First-principles data

Q: What does HSE06+SOC give for ZnIn2Te2S2 (space group P1)?
A: The carrier concentration n = p in the undoped material at 900 K is 6.6e+14 cm⁻³.

Task: estimate the HSE06+SOC result for SrAg4Sb2 (space group #166).
Answer: carrier concentration n = p in the undoped material at room temperature 3.7e+20 cm⁻³, carrier concentration n = p in the undoped material at 600 K 4e+20 cm⁻³ and carrier concentration n = p in the undoped material at 900 K 4.3e+20 cm⁻³

Q: What does r2SCAN+SOC give for Cu3Ta7O19 (space group #176) (remark: The undoped crystal's own electrons and holes change the coefficient by 10 μV/K or more up to 10¹⁸ per cm³ at 900 K, and the second set's often at heavier doping and lower temperature too. Those values hang on the gap, and on giving electrons and holes the same relaxation time. r2SCAN usually makes a gap too narrow. In the DFT code and without spin-orbit coupling, HSE06 gives these bands a gap of 2.45 eV)?
A: The carrier concentration n = p in the undoped material at 900 K is 1.2e+17 cm⁻³.

Q: What does r2SCAN+SOC give for AgRhSe2 (space group #166) (remark: The undoped crystal's own electrons and holes change the coefficient by 10 μV/K or more up to 10¹⁸ per cm³ at 300 K, up to 10²⁰ at 600 K and up to 10²⁰ at 900 K, and the second set's often at heavier doping and lower temperature too. Those values, of which some even have their sign reversed, hang on the gap, and on giving electrons and holes the same relaxation time. r2SCAN usually makes a gap too narrow. HSE06 gives these bands a gap of 0.70 eV)?
A: The carrier concentration n = p in the undoped material at room temperature is 9.6e+16 cm⁻³, the carrier concentration n = p in the undoped material at 600 K is 6e+18 cm⁻³ and the carrier concentration n = p in the undoped material at 900 K is 3.1e+19 cm⁻³.

Q: What does r2SCAN+SOC give for ordered Ga0.75Al0.25Sb (space group #215) (remark: The undoped crystal's own electrons and holes change the coefficient by 10 μV/K or more up to 10¹⁸ per cm³ at 600 K and up to 10¹⁹ at 900 K, and the second set's often at heavier doping and lower temperature too. Those values, of which some even have their sign reversed, hang on the gap, and on giving electrons and holes the same relaxation time. r2SCAN usually makes a gap too narrow. HSE06 gives these bands a gap of 0.83 eV)?
A: The carrier concentration n = p in the undoped material at room temperature is 2.4e+14 cm⁻³, the carrier concentration n = p in the undoped material at 600 K is 1.2e+17 cm⁻³ and the carrier concentration n = p in the undoped material at 900 K is 1.4e+18 cm⁻³.

Task: estimate the r2SCAN+SOC result for Pd5InP (space group #123) (remark: The undoped crystal's own electrons and holes change the coefficient by 10 μV/K or more up to 10²¹ per cm³ at 300 K, up to 10²¹ at 600 K and up to 10²¹ at 900 K, and the second set's often at heavier doping and lower temperature too. Those values, of which some even have their sign reversed, hang on the overlap, and on giving electrons and holes the same relaxation time. r2SCAN can close a real gap).
Answer: carrier concentration n = p in the undoped material at room temperature 1.9e+21 cm⁻³, carrier concentration n = p in the undoped material at 600 K 2e+21 cm⁻³ and carrier concentration n = p in the undoped material at 900 K 2e+21 cm⁻³

Task: estimate the HSE06+SOC result for omeiite (OsAs2) (space group Pnnm).
Answer: carrier concentration n = p in the undoped material at 600 K 1.7e+15 cm⁻³ and carrier concentration n = p in the undoped material at 900 K 1.7e+17 cm⁻³

Q: What does r2SCAN+SOC give for ZnWN2 (space group #186) (remark: The undoped crystal's own electrons and holes change the coefficient by 10 μV/K or more up to 10¹⁹ per cm³ at 300 K, up to 10²⁰ at 600 K and up to 10²⁰ at 900 K, and the second set's often at heavier doping and lower temperature too. Those values, of which some even have their sign reversed, hang on the overlap, and on giving electrons and holes the same relaxation time. r2SCAN can close a real gap. HSE06 gives these bands a gap of 0.35 eV)?
A: The carrier concentration n = p in the undoped material at room temperature is 2.7e+19 cm⁻³, the carrier concentration n = p in the undoped material at 600 K is 5.5e+19 cm⁻³ and the carrier concentration n = p in the undoped material at 900 K is 9.6e+19 cm⁻³.

Q: What does r2SCAN+SOC give for 1T-PtS2 (space group P-3m1) (remark: The undoped crystal's own electrons and holes change the coefficient by 10 μV/K or more up to 10¹⁸ per cm³ at 600 K and up to 10¹⁹ at 900 K, and the second set's often at heavier doping and lower temperature too. Those values, of which some even have their sign reversed, hang on the gap, and on giving electrons and holes the same relaxation time. r2SCAN usually makes a gap too narrow. HSE06 gives these bands a gap of 1.29 eV)?
A: The carrier concentration n = p in the undoped material at 600 K is 7.4e+16 cm⁻³ and the carrier concentration n = p in the undoped material at 900 K is 2.4e+18 cm⁻³.

Task: estimate the r2SCAN+SOC result for half-Heusler titanium nickel stannide (space group #216) (remark: The undoped crystal's own electrons and holes change the coefficient by 10 μV/K or more up to 10¹⁹ per cm³ at 600 K and up to 10²⁰ at 900 K, and the second set's often at heavier doping and lower temperature too. Those values, of which some even have their sign reversed, hang on the gap, and on giving electrons and holes the same relaxation time. HSE06 gives these bands a gap of 0.60 eV).
Answer: carrier concentration n = p in the undoped material at room temperature 3.9e+15 cm⁻³, carrier concentration n = p in the undoped material at 600 K 2e+18 cm⁻³ and carrier concentration n = p in the undoped material at 900 K 2.1e+19 cm⁻³

Task: estimate the HSE06+SOC result for Cs2PdI2Cl4 (space group I4/mmm).
Answer: carrier concentration n = p in the undoped material at 900 K 5.5e+16 cm⁻³

Q: What does r2SCAN+SOC give for SrZnPF (space group #129) (remark: The undoped crystal's own electrons and holes change the coefficient by 10 μV/K or more up to 10¹⁸ per cm³ at 900 K, and the second set's often at heavier doping and lower temperature too. Those values hang on the gap, and on giving electrons and holes the same relaxation time. r2SCAN usually makes a gap too narrow. HSE06 gives these bands a gap of 1.69 eV)?
A: The carrier concentration n = p in the undoped material at 600 K is 9e+14 cm⁻³ and the carrier concentration n = p in the undoped material at 900 K is 7.1e+16 cm⁻³.